Computed values

With HSE06, we obtain for Al on Si's site with added H near the interface of nitrided SiO2 on 4H-SiC(11-20) (2.1 Å into the 4H-SiC from interface 1) (remark: one site in one model; its depth differs with its charge; not checked against measurements) a binding energy (positive if bound) relative to interstitial H 6.8 Å into the 4H-SiC, Fermi level at the VBM of 4H-SiC of 2.65 eV, a hydrogen binding energy (> 0 if bound) relative to the interstitial 6.8 Å within 4H-SiC, E_F at mid-gap of 4H-SiC of 2.92 eV and a H trapping energy relative to the H interstitial 6.8 Å into 4H-SiC (positive = bound), E_F = E_C of 4H-SiC of 0.25 eV.